Simulation summary

At the PBEsol level, a neutral Al vacancy (site 4 of 4) in InGaAl4P6 [P3m1] (48-atom cell) (remark: doubtful: the moment doesn't fit the electron count, so bands are partly filled on this k-mesh) shows a computed largest energy gap near the Fermi level of 0.930 eV and a computed HOMO-LUMO energy gap ΔEHL of 0.000 eV.
According to HSE06, a neutral S-on-Te antisite (next to 1 Ga and 2 In) in In2Ga2STe5 [Cm] (30-atom cell) has a computed largest energy gap near the Fermi level of 0.634 eV and a computed HOMO-LUMO energy gap ΔEHL of 0.634 eV.